Formula; Case; Method; Re-Cl distance (bond that the reaction breaks) [Å]; Re-Cl Mayer bond order (bond that the reaction breaks); Si-N distance (bond that the reaction breaks) [Å]; Si-N Mayer bond order (bond that the reaction breaks); Re-N distance (bond that the reaction forms) [Å]; Re-N Mayer bond order (bond that the reaction forms)
product complex of the gas-phase ligand exchange ReCl5 + SiH3N(CH3)2 → Re(N(CH3)2)Cl4 + SiH3Cl; triplet state; ωB97X-D3(BJ); 4.15; 0.00; 4.65; 0.00; 1.83; 1.46